We ran DFT-r2SCAN on Ca2In (P-62m) (on the lattice of Sr2In) and found that its stiffness matrix element C33 is 14.67 GPa, its stiffness matrix element C44 is 15.19 GPa, its Poisson's ratio ν$_H$ in the Hill approximation is 0.184, its polycrystalline P-wave velocity is 3.054 km/s, its speed of sound (shear waves, polycrystal) is 1.901 km/s and its elastic Debye temperature θ$_D$ is 182.0 K. We ran DFT-PBEsol on Ce2S2Te (I4/mmm) and found that its calculated band gap E$_g$ is 0.00 eV. We ran GAM on Ta (Im-3m) (+0.5% biaxial strain in the (111) plane) and found that its average DOS within approximately ±0.2 eV of the Fermi level is 1.332 states/eV per atom, its average Fermi velocity is 5.520 10⁵ m/s, its energy difference ΔE with respect to the unstrained lattice is 1.000 meV per atom and its mean in-plane normal stress in the tension-positive convention is 2.042 GPa. When InGeTe$_2$ (R$\bar{3}$m) is calculated with DFT-PBEsol, the average DOS within approximately ±0.4 eV of the Fermi level is 0.395 states/eV per atom. We ran PBEsol+DMFT on W3Mo4 (Fmm2) and found that its calculated band gap E$_g$ is 0.00 eV. When TaNbAsO$_7$F (Amm2) is calculated with SevenNet-l3i5 (machine-learned potential) (remark: without LO-TO splitting), the highest Γ-point phonon frequency is 739 cm⁻¹. We ran DFT-PBEsol on Mn$_2$Fe$_9$Co (P$\bar{6}$m2) (under uniaxial strain of -4.5% in the [0001] direction, other dimensions fixed) and found that its total magnetic moment per atom is 0.00 Bohr magnetons per atom. We ran DFT-r2SCAN on La2FeNiO6 (R-3) (remark: doubtful: the run may have ended in a false, metastable or unconverged electronic or spin state) and found that its ΔE$_f$ is -2.65 eV per atom. We ran DFT-r2SCAN on Sr$_2$Mg$_2$SiGe (P2$_1$/m) and found that its average DOS within approximately ±0.4 eV of the Fermi level is 0.083 states/eV per atom. We ran TM on Sr2LiAgIn4Sn2 (Amm2) (remark: doubtful: it includes the strain energy of another functional's geometry) and found that its ΔE$_f$ is -0.41 eV per atom. We ran DFT-r2SCAN on TiZrW2C4 (P2/m) and found that its average DOS within approximately ±0.2 eV of the Fermi level is 0.283 states/eV per atom, its Hill-averaged shear modulus G$_H$ is 217.7 GPa, its Hill-averaged Young's modulus is 529.8 GPa, its Poisson's ratio ν$_H$ in the Hill approximation is 0.217, its polycrystalline P-wave velocity is 7.538 km/s and its speed of sound (shear waves, polycrystal) is 4.534 km/s. We ran rev-vdW-DF2 on GeSb$_2$S$_4$ (I$\bar{4}$m2) and found that its ΔE$_f$ is -0.28 eV per atom.